Calculated properties

At the GGA-PBEsol level, the band of the antisymmetric C-H stretch of CH3 bonded to N (4 modes per cell) at the reacting site after the step SiMe3(NMe2) → SiMe3* + NMe2* on bare Au(111) (1.2 nm² cell) (remark: not checked against measurements; the real surface's full reconstruction is left out; the product may have lower forms) shows an integrated IR absorption intensity per cell, polarised along the surface normal of 43 km/mol.
According to r2SCAN with HSE06 band edges, Bi on Mg's site in MgAl2O4 spinel (Fd-3m) has a zero-phonon energy for electron capture at a centre of charge +2 of 5.53 eV, a relaxation energy E_rel (electron capture, initial charge +2) of 0.88 eV, a ⟨ħω⟩ (e⁻ capture, initial q = +2) of 91 meV, a lower bound on the electron–phonon coupling strength (Huang–Rhys S) for electron capture at defect charge +2 of 9.7, a classical activation energy for non-radiative electron capture by a centre of charge +2 of 6.11 eV and a PL band width W(300 K) for electron capture by the +2 state of 0.69 eV.
According to HSE06 ΔSCF on r2SCAN+rVV10 geometries, an O atom (in C5H10O2; bonded to C, and to Si of the surface) of reacted tBuCOOH (turned into C6H13O2 (with CH3 from the slab, on Si)) on a-SiO2 with 2.1 OSiMe3/nm² and 2.1 OH/nm² (coverage 0.69 per nm²) (remark: not checked against measurements; one small patch, and a learned potential made the glass; the surface is metastable, as it has a lower form; other products may be lower) has a core-level O 1s binding-energy shift (relative to O bonded to C in gaseous tBuCOOH) of -1.52 eV.
According to r²SCAN, wurtzite BeO with Zn on 25% of the cation sites (stress-free, one quasi-random Be36Zn12O48 cell, uniform polarization reversal through the layered hexagonal structure) (remark: not checked against measurements) has an energy barrier for polarization reversal of 245.4 meV per formula unit and an energy of the switched state relative to the initial state, with the dopant sites unchanged of 2.6 meV per formula unit.